First-principles data

[DFT-r2SCAN] amorphous In-Ga oxide (In:Ga = 1:2), 21 non-hydroxyl O atoms (those within 4 Å of the defect) at an O vacancy holding two H (charge +2; as one H on metal and a hydroxyl; the missing O was bonded to 3 Ga; nearest metals Ga at 2.0 Å, Ga at 2.1 Å, Ga at 2.3 Å, Ga at 2.8 Å and Ga at 3.1 Å) (remark: not checked against measurements; a learned potential made the glass; without the cell's charged background, about 0.2 eV higher per unit of positive charge): mean initial-state O 1s binding-energy shift (relative to the same atoms without the defect) = 0.16 eV
[optB86b-vdW on r2SCAN geometries] Ti2CN (space group I41/amd), La diffusion by exchange with a vacancy, ordered-alloy cell, substitutional defect at Ti as a complex with a Ti monovacancy (remark: not checked against measurements): solute-vacancy binding energy (positive if they attract) = 0.55 eV